When Ni substituting for Al at the Σ5 (310)[001] symmetric tilt grain boundary in CsCl-type RuAl (substituting on the most open Al site, one solute atom per 0.84 nm²) is calculated with r²SCAN (remark: not checked against measurements), the impurity segregation energy with respect to a substitutional lattice site in bulk RuAl (negative if bound) is -0.54 eV.